Calculated properties

We ran r2SCAN on TaLaYSiOx glass (Ta:La:Y:Si = 48:30:13:9) (remark: a learned potential made the glass) and found that its static dielectric constant is 19.1. When amorphous Si81Al19 oxynitride with 73% N is calculated with r2SCAN with HSE06's shift (remark: a learned potential made the glass), the computed Tauc gap is 4.92 eV and the refractive index at 633 nm is 1.922. When As–Se–S glass (27 at.% As, 65 at.% Se and 8 at.% S) is calculated with r2SCAN with HSE06's shift (remark: a learned potential made the glass), the refractive index at 1550 nm is 2.770. We ran r2SCAN+rVV10 on amorphous Nb80La20 oxide (remark: a learned potential made the glass) and found that its mean coordination of the cations is 5.96, its mean bond length is 2.104 Å and its formation energy is -3.05 eV/atom. When SnSe glass (atomic ratio Sn:Se = 10:90) is calculated with r2SCAN with HSE06's shift (remark: a learned potential made the glass), the refractive index at 1550 nm is 2.718. We ran r2SCAN+rVV10 on Sb–Te–Se glass (5 at.% Sb, 45 at.% Te and 50 at.% Se) (remark: a learned potential made the glass) and found that its density is 5.202 g/cm³, its Young's modulus is 17.1 GPa, its mean coordination is 2.25, its mean bond length is 2.631 Å and its formation energy is 0.0753 eV/atom. When InSiGaOx glass (In:Si:Ga = 66:26:8) is calculated with r2SCAN with HSE06's shift (remark: a learned potential made the glass), the refractive index at 633 nm is 1.918. We ran r2SCAN+rVV10 on Sn-Zn-In-O glass (cation ratio Sn:Zn:In = 38:36:26) (remark: a learned potential made the glass) and found that its density is 6.494 g/cm³, its Young's modulus is 112 GPa, its mean coordination of the cations is 5.36, its mean bond length is 2.077 Å and its formation energy is -1.72 eV/atom. We ran r2SCAN+rVV10 on tin indium gallium zinc oxide glass (In/(Sn+In+Ga+Zn) = 0.12, Ga/(Sn+In+Ga+Zn) = 0.06, Zn/(Sn+In+Ga+Zn) = 0.06) (remark: a learned potential made the glass) and found that its density is 6.530 g/cm³, its Young's modulus is 131 GPa, its mean coordination of the cations is 5.75, its mean bond length is 2.072 Å and its formation energy is -1.76 eV/atom. When HfSiMgOx glass (Hf:Si:Mg = 63:30:7) is calculated with r2SCAN with HSE06's shift (remark: a learned potential made the glass), the computed Tauc gap is 5.92 eV and the refractive index at 633 nm is 1.879. We ran r2SCAN with HSE06's shift on amorphous Si80B20 oxide (remark: a learned potential made the glass) and found that its computed Tauc gap is 8.20 eV and its refractive index at 633 nm is 1.464. When InSnSiOx glass (In:Sn:Si = 58:36:6) is calculated with r2SCAN with HSE06's shift (remark: a learned potential made the glass), the refractive index at 633 nm is 2.079. When SiLaBPOx glass (Si:La:B:P = 50:21:19:10) is calculated with r2SCAN+rVV10 (remark: a learned potential made the glass), the density is 3.145 g/cm³, the Young's modulus is 50.3 GPa, the mean coordination of the cations is 4.40, the mean bond length is 1.862 Å and the formation energy is -3.00 eV/atom. When Ge–Te–Se glass (23 at.% Ge, 35 at.% Te and 42 at.% Se) is calculated with r2SCAN with HSE06's shift (remark: a learned potential made the glass), the refractive index at 1550 nm is 3.138. When Si-Al-O-N glass (cation ratio Si:Al = 83:17, N/(N+O) = 0.53) is calculated with r2SCAN+rVV10 (remark: a learned potential made the glass), the density is 2.855 g/cm³, the Young's modulus is 181 GPa, the mean coordination of the cations is 4.04, the mean bond length is 1.724 Å and the formation energy is -1.91 eV/atom. When amorphous Zr66Sr18Al16 oxide is calculated with r2SCAN with HSE06's shift (remark: a learned potential made the glass), the computed Tauc gap is 5.22 eV and the refractive index at 633 nm is 2.022. We ran r2SCAN with HSE06's shift on aluminum hafnium barium oxide glass (Hf/(Al+Hf+Ba) = 0.1, Ba/(Al+Hf+Ba) = 0.06) (remark: a learned potential made the glass) and found that its computed Tauc gap is 5.81 eV and its refractive index at 633 nm is 1.727. When (Hf0.9Zr0.1)O2 glass is calculated with r2SCAN (remark: a learned potential made the glass), the static dielectric constant is 22.2. When Ge–Te–Se glass (13 at.% Ge, 60 at.% Te and 27 at.% Se) is calculated with r2SCAN with HSE06's shift (remark: a learned potential made the glass), the refractive index at 1550 nm is 3.901. When Ga–Ge–Te–Se glass (23 at.% Ga, 28 at.% Ge, 27 at.% Te and 22 at.% Se) is calculated with r2SCAN with HSE06's shift (remark: a learned potential made the glass; this method failed a lab check: Tauc gap, between like materials), the computed Tauc gap is 0.873 eV. When amorphous Sb18Te44.3S37.7 is calculated with r2SCAN+D3 (remark: a learned potential made the glass), the formation energy is -0.0152 eV/atom. When amorphous Ti66Hf28La6 oxide is calculated with r2SCAN+rVV10 (remark: a learned potential made the glass), the density is 5.663 g/cm³, the Young's modulus is 118 GPa, the mean coordination of the cations is 5.98, the mean bond length is 2.038 Å and the formation energy is -3.45 eV/atom. We ran r2SCAN+rVV10 on Si-B-O-N glass (cation ratio Si:B = 84:16, N/(N+O) = 0.48) (remark: a learned potential made the glass) and found that its density is 2.580 g/cm³, its Young's modulus is 139 GPa, its mean coordination of the cations is 3.82, its mean bond length is 1.656 Å and its formation energy is -1.89 eV/atom. When BiHfTeOx glass (Bi:Hf:Te = 39:31:30) is calculated with r2SCAN+rVV10 (remark: a learned potential made the glass), the density is 7.823 g/cm³, the Young's modulus is 60.8 GPa, the mean coordination of the cations is 5.40, the mean bond length is 2.172 Å and the formation energy is -2.04 eV/atom. We ran r2SCAN with HSE06's shift on Al-Si-B-O-N glass (cation ratio Al:Si:B = 60:26:14, N/(N+O) = 0.25) (remark: a learned potential made the glass) and found that its computed Tauc gap is 5.25 eV and its refractive index at 633 nm is 1.737. We ran r2SCAN+rVV10 on Hf-Al-Y-O-N glass (cation ratio Hf:Al:Y = 56:30:14, N/(N+O) = 0.22) (remark: a learned potential made the glass) and found that its density is 7.306 g/cm³, its Young's modulus is 148 GPa, its mean coordination of the cations is 5.50, its mean bond length is 2.074 Å and its formation energy is -3.12 eV/atom. When SiLaAlBOx glass (Si:La:Al:B = 28:27:23:22) is calculated with r2SCAN (remark: a learned potential made the glass), the static dielectric constant is 10.8. We ran r2SCAN with HSE06's shift on AlMgTiOx glass (Al:Mg:Ti = 62:20:18) (remark: a learned potential made the glass) and found that its computed Tauc gap is 4.58 eV and its refractive index at 633 nm is 1.807. We ran r2SCAN with HSE06's shift on Ge–As–Se glass (34 at.% Ge, 15 at.% As and 51 at.% Se) (remark: a learned potential made the glass) and found that its refractive index at 1550 nm is 3.008. When Sn-Zn-In-O glass (cation ratio Sn:Zn:In = 58:22:20) is calculated with r2SCAN (remark: a learned potential made the glass), the static dielectric constant is 15.2. We ran r2SCAN with HSE06's shift on ZrTiNbTeOx glass (Zr:Ti:Nb:Te = 64:8:6:22) (remark: a learned potential made the glass) and found that its computed Tauc gap is 4.06 eV and its refractive index at 633 nm is 2.174. When hafnium tantalum oxide glass (Ta/(Hf+Ta) = 0.21) is calculated with r2SCAN (remark: a learned potential made the glass), the static dielectric constant is 18.3.